## YRu3AlSn [P-6m2]
PET-OMat-S (machine-learned potential) results
formation energy: -0.25 eV/atom

## Ru2CuAl6 [C2/c], -1.5% uniaxial strain along [010], other dimensions held
PET-OMat-S (machine-learned potential) results
energy relative to the unstrained cell: 1.692 meV/atom
uniaxial stress, positive in tension: -2.135 GPa

## Co4Pt5Cu [P4/mmm], +3% biaxial strain in the (001) plane
EAM (force field) results
volume: 13.0 Å³/atom

## CH4N2O [Pnma]
rVV10 results
hole mass (harmonic mean over directions): 3.614 m_e